First-principles data

r2SCAN+SOC predicts that TaWSSe3 in P3m1 has a calculated bandgap of 0.0 eV. optPBE-vdW gives ordered Mg0.8Zn0.2S0.6Se0.4 in R3m (+1% biaxial strain in the (0001) plane) a calculated bandgap of 2.1 eV. HSE06+D3(BJ) gives ordered Bi2Te2Se0.5S0.5 in P2/m a calculated bandgap of 0.4 eV. hybrid DFT (HSE06) gives BaPt5 in P6/mmm a calculated bandgap of 0.0 eV. PBEsol+D3(BJ) predicts that CdHgSe2 in P-4m2 has a calculated bandgap of 0.0 eV. B1WC predicts that CsNaSe in P4/nmm has a calculated bandgap of 3.0 eV. r2SCAN+SOC predicts that Ta3Pd2 in I4/mmm (+1% biaxial strain in the (001) plane) has a calculated bandgap of 0.0 eV. evGW0@r2SCAN predicts that cristobalite-type BAsO4 in I-4 has a calculated bandgap of 8.4 eV. TASK gives AcKSe2 in R-3m (-1% biaxial strain in the (0001) plane) a calculated bandgap of 4.0 eV. r2SCAN-L gives TiPtAl in P6_3/mmc a calculated bandgap of 0.0 eV. hybrid DFT (HSE06) predicts that Mg4ClF7 in Pm has a calculated bandgap of 5.9 eV. GLLB-SC predicts that bismuth oxyselenide (Bi2O2Se) in I4/mmm (at 5 GPa) has a calculated bandgap of 1.7 eV. HSE12s predicts that InAuCu2Sn8 in I4/mmm has a calculated bandgap of 0.0 eV. hybrid DFT (HSE06) gives ordered GaP0.4As0.4Sb0.2 in I-4m2 a calculated bandgap of 1.3 eV. DFT (PBEsol) gives Sc2RuPt in P4/mmm a calculated bandgap of 0.0 eV. DFT (LDA) gives FeSi in Pm-3m a calculated bandgap of 0.0 eV. As measured, FeSi (P213) has a band gap of 0.04 eV (approximate, correlated semiconductor, low-temperature gap).